Simulation summary

When LiTmF₄ (No. 125) is calculated with r2SCAN meta-GGA, the formation energy per atom is -4.1 eV per atom. We ran HSE06+D3 on selenium disulfide (No. 5) and found that its formation energy per atom is 0.0 eV per atom. When YbFeB₄ (No. 65) is calculated with r2SCAN meta-GGA, the formation energy per atom is -0.5 eV per atom. When Ta₅VS₄ (No. 39) is calculated with r2SCAN+rVV10, the formation energy per atom is -0.8 eV per atom. When BeZnB4C4 (Pm) is calculated with r2SCAN meta-GGA, the formation energy per atom is 0.0 eV per atom. We ran r2SCAN meta-GGA on LiSn (No. 227) and found that its formation energy per atom is -0.1 eV per atom. Experimentally, LiSn (ζ) has a formation enthalpy of -70.2 kJ/mol. We ran r2SCAN meta-GGA on rocksalt lithium chloride and found that its formation energy per atom is -2.1 eV per atom. When it is measured, the formation enthalpy is -408.8 kJ/mol (cubic, 298 K). We ran r2SCAN meta-GGA on AuGaAl (No. 216) and found that its formation energy per atom is -0.4 eV per atom. When Rb₃NaO (No. 194) is calculated with r2SCAN meta-GGA, the formation energy per atom is -0.6 eV per atom. When BaThO3 (Pm-3m) is calculated with r2SCAN meta-GGA, the formation energy per atom is -3.5 eV per atom. We ran r2SCAN+U on AgMnF4 (P21/c) and found that its formation energy per atom is -2.3 eV per atom. We ran r2SCAN meta-GGA on Na3Sc3C2Cl4 (P-3m1) and found that its formation energy per atom is -1.6 eV per atom. When TlBiOF₂ (No. 129) is calculated with optB86b-vdW, the formation energy per atom is -1.8 eV per atom. When YPtAs (No. 194) (no spin) is calculated with r2SCAN meta-GGA, the formation energy per atom is -1.4 eV per atom. We ran r2SCAN meta-GGA on calcium titanium oxide (No. 161) and found that its formation energy per atom is -3.4 eV per atom. In the lab, CaTiO3 (perovskite, Pnma) shows a formation enthalpy of -1658.5 kJ/mol, or -3.4379 eV/atom (298 K). When RbMo₃O₉ (No. 12) is calculated with r2SCAN+rVV10, the formation energy per atom is -2.2 eV per atom. When Li₅CuS₃ (No. 156) is calculated with r2SCAN meta-GGA, the formation energy per atom is -1.3 eV per atom. We ran r2SCAN+rVV10 on CsAs4O6F (C2/m) and found that its formation energy per atom is -1.6 eV per atom. We ran r2SCAN meta-GGA on CaFeRhAs₂ (No. 119) and found that its formation energy per atom is -0.7 eV per atom. When IrBe₂ (No. 63) is calculated with r2SCAN meta-GGA, the formation energy per atom is -0.6 eV per atom. We ran r2SCAN meta-GGA on Zr₂Ni₂H (No. 6) and found that its formation energy per atom is -0.5 eV per atom. We ran r2SCAN+rVV10 on Zr₂Ni₃Si (No. 194) and found that its formation energy per atom is -0.6 eV per atom. When Li₂AgAs (No. 194) is calculated with r2SCAN+rVV10, the formation energy per atom is -0.5 eV per atom. We ran r2SCAN+rVV10 on Cu₂UO₄ (No. 12) and found that its formation energy per atom is -2.0 eV per atom.